Calculated properties

* Ag1 Ga1 Y1 (Imm2): DFT (r2SCAN) resistivity × MFP, worst axis 29.5 ×10⁻¹⁶ Ω m²
* Au4 In3 Sn3 (P3m1): DFT (r2SCAN) interband part of Im ε(ω) at a photon energy of 3 eV 9.2, interband part of Im ε(ω) at a photon energy of 5 eV 4.1
* Ba2 S1 Te1 (P4/mmm): r2SCAN+rVV10 calculated spin-orbit-corrected direct band-gap energy 1.81 eV
* Ba1 Ir1 P1 (P2<sub>1</sub>3): DFT (r2SCAN) Ba 5d projected DOS at the Fermi level (states/eV per Ba atom) 0.19, Ir 5d projected DOS at the Fermi level (states/eV per Ir atom) 0.33, P 3p projected DOS at the Fermi level (states/eV per P atom) 0.24
* Na2 O6 S2 (P-31m): DFT (r2SCAN) hole eff. mass (c direction) 0.58 m0
* Nb2PTe2 (R-3m): r2SCAN+rVV10 Nb 4d projected DOS at the Fermi level (states/eV per Nb atom) 0.71, P 3p projected DOS at the Fermi level (states/eV per P atom) 0.073, Te 5s projected DOS at the Fermi level (states/eV per Te atom) 0.003, Te 5p projected DOS at the Fermi level (states/eV per Te atom) 0.24
* Ag1 Ca2 O6 Ta1 (P2<sub>1</sub>/m): DFT (r2SCAN) ΔE(VB1–VB2) 0.00 eV
* In1 O8 P2 Sr1 (C2/m): DFT (r2SCAN) (remark: metallic, and in good metals electrons carry most of the heat) Pugh's ratio B/G 1.84, longitudinal sound velocity 5.17 km/s, shear wave velocity 2.90 km/s, average sound speed v<sub>avg</sub> 3.23 km/s, θ<sub>Debye</sub> 400 K, κ<sub>min</sub> 1.1 W/m·K
* YAcO2S (P4mm): DFT (r2SCAN) density-of-states mass of conduction electrons 1.5 m0, N<sub>c</sub> at 300 K 4.4e+19 cm⁻³, energy separation to the next conduction band 0.39 eV, valence-band hole effective mass 1.3 m0, DOS effective mass m*<sub>DOS</sub> (holes) 2.3 m0, effective density of states in the valence band at 300 K 8.7e+19 cm⁻³
* Br2 O2 W1 (Cc): r2SCAN+rVV10 shifted to the HSE06 gap calculated energy difference ΔE (absorption onset minus band gap) 0.32 eV, direct optical absorption onset E<sub>onset</sub> at 10 μm⁻¹ 2.44 eV, linear absorption coefficient (direct transitions, 589 nm) 0.083 per μm, ideal PCE at 0.5 μm absorber thickness (direct transitions only) 14.6 %
* Br2 I4 Tl2 V1 (C2/m): r2SCAN+U+rVV10 barycentre of the filled part of the I 5p band referenced to the valence band edge E<sub>v</sub> -1.51 eV, n(Br 4p) per atom summed over filled states 5.3, barycentre of the filled part of the Br 4p band referenced to the valence band edge E<sub>v</sub> -2.51 eV
* Os1 S1 Sb1 (P2<sub>1</sub>/c): DFT (r2SCAN) modulus of rigidity 108 GPa, Young modulus 265 GPa, Poisson's ratio (μ) 0.22, density 10.2 g/cm³, inverse volume compressibility 159 GPa, universal anisotropy index A^U 0.30; vs lab value: density 10.35 g/cm³ (arsenopyrite type, 298 K, X-ray density)